Q: What does rSCAN give for a (100)-oriented LiFeP surface in P4/nmm, No. 129 (7.3-Å-thick slab) (remark: doubtful: it includes the strain energy of another functional's geometry)?
A: The surface energy is 1.7 J/m².

Task: estimate the CHGNet 0.3.0 (machine-learned potential) result for a (010)-oriented CoNiGe2 surface in Pmn21, No. 31 (10.5-Å-thick slab).
Answer: surface energy 1.3 J/m²

Q: What does PBEsol give for a (001)-oriented Ru2Al3 surface in I4/mmm, No. 139 (21.5-Å-thick slab) (remark: doubtful: it includes the strain energy of another functional's geometry)?
A: The surface energy is 1.5 J/m².

Task: estimate the PBEsol result for a (100)-oriented ordered W0.5Mo1.5N surface in Imm2, No. 44 (6.3-Å-thick slab).
Answer: surface energy 2.4 J/m²

Q: What does r²SCAN give for a (010)-oriented surface of CdSb (cadmium monoantimonide) in Pbca, No. 61 (4.1-Å-thick slab) (remark: doubtful: it includes the strain energy of another functional's geometry)?
A: The surface energy is 0.3 J/m².

Q: What does LDA give for a (110)-oriented zinc-blende indium monoantimonide surface in F-43m, No. 216 (11.6-Å-thick slab) (remark: doubtful: it includes the strain energy of another functional's geometry)?
A: The surface energy is 0.5 J/m².

Q: What does PBE+D3(BJ) give for a (10-10)-oriented wurtzite zinc monoselenide surface (10.3-Å-thick slab)?
A: The surface energy is 0.6 J/m².
In experiments on ZnSe (F-43m), the surface energy is 0.6 J/m² ((110) face, fracture energy, fracture experiments).

Q: What does PBE give for a (110)-oriented RuRhAl2 surface in P4/mmm, No. 123 (10.6-Å-thick slab)?
A: The surface energy is 2.1 J/m².